First-principles data

| formula | space group | theory | average volume per atom [A^3/atom] |
|---|---|---|---|
| SrPd4SnAs2 | P4/mmm | DFT-r2SCAN | 20 |
| ζ-MnZn₁₃ | - | DFT-r2SCAN | 15 |
| Ga₂SnI₆ | R3 | r2SCAN+rVV10 | 40 |
| scandium(III) sulfide (Sc₂S₃) | P-3m1 | r2SCAN+rVV10 | 22 |
| ScCo2Sn2 | Pmmn | DFT-r2SCAN | 18 |
| FeP3 | Im-3 | DFT-r2SCAN | 15 |
| CaPd4Al3 | R-3m | DFT-r2SCAN | 17 |
| Sr₂Cu₁₅Ga₂ | R-3m | DFT-r2SCAN | 14 |